Calculated properties

Formula  System  Method  Remark  Log10 of the uptake rate on Ru(0001) over that on SiOCH (150 °C)
bare Ru(0001) vs. methylated amorphous SiO<sub>2</sub> standing in for SiOCH, σ(Si-CH<sub>3</sub>) = 2.8 nm⁻², σ(OH) = 1.4 nm⁻²  initial uptake of tricarbonyl(trimethylenemethane)ruthenium after the inhibitor butylphosphonic acid (100 Pa; a layer with a one-molecule gap in each cell wherever it stays, which leaves SiOCH with none), precursor at 10 Pa  transition-state theory on optB88-vdW//r²SCAN+rVV10 (no better than guessing on published processes)  r2SCAN+rVV10 missed its lab check on sticking probabilities; first steps on ideal surfaces, not a film's selectivity; one patch of a glass that a learned potential made; the slab may have a lower form; this approach missed its lab check on selectivity; uptake on Ru(0001) is rough; uptake on SiOCH may be too low  -17.1